| compound | system | theory | remark | log10 of the net turnover frequency in s⁻¹ at 150 °C, neglecting competing reactions | log10 of the net turnover frequency in s⁻¹ at 250 °C, neglecting competing reactions | log10 of the net turnover frequency in s⁻¹ at 350 °C, neglecting competing reactions |
|---|---|---|---|---|---|---|
| amorphous SiO2 with 4.1 OH per nm² | reaction [C5H9O2]* + HfCp(NMe2)3 → NMe2* + [C5H9O2]Hf(C5H5)(NMe2)2 (HfCp(NMe2)3 = (cyclopentadienyl)tris(dimethylamido)hafnium) at a full inhibitor layer of pivalic acid (bound by tBuCOOH + OH* → C5H9O2* + H2O; 2.8 per nm²), 1.45 nm² cell, gas at 10 Pa | transition-state theory on HSE06-D3(BJ)//r²SCAN+rVV10 | not checked against measurements; a spectator ligand has slipped on or left its metal; one patch of a glass that a learned potential made; the slab has a lower form; with estimated vibrations | -28.0 | -23.8 | -21.0 |